Computed values

SiH4* → SiH3* + H* on Mo(110) precovered with 8.9 Cl/nm², 1.12 nm² cell by harmonic transition-state theory on rev-vdW-DF2 (remark: this method missed its lab check on clean surfaces' barriers; the layer rearranges into a higher form than its reference, and a lower one may exist; the barrier may be far too high, as the top wasn't joined to the reactant; getting through the layer probably has a higher barrier; no saddle, as the path falls straight to the products) → 300 °C reverse rate constant per site at unit coverages, log10(k/s⁻¹) 11.2, log10 of the reactive sticking coefficient at 300 °C, neglecting site blocking by the layer -5.0